First-principles data

## Rh₂LaSi₂N (space group No. 139), phosphorus at the nitrogen position (P(N)), on 1 of 5 sublattice sites
N12 results
density of electronic states g(E) within roughly 0.4 eV on either side of the Fermi level: 0.440 states/eV per atom

## PtV2Te6 (space group C2/m), sheet, 1 layer
r²SCAN+D3(BJ) results
energy of cleavage: 0.48 J/m2

## (112̄0)-oriented CoOsBaO₆ surface (space group No. 149), 7.6 Å thick
r²SCAN results
IP: 5.99 eV

## Mg₂CaS₃ (space group No. 164), neutral magnesium self-interstitial (Mgᵢ), simulation box of 24 atoms
PBEsol+U results
remark: doubtful: the moment doesn't fit the electron count, so bands are partly filled on this k-mesh
computed widest DOS gap near the Fermi level EF: 2.071 eV
computed gap between the highest occupied and lowest unoccupied levels: 0.000 eV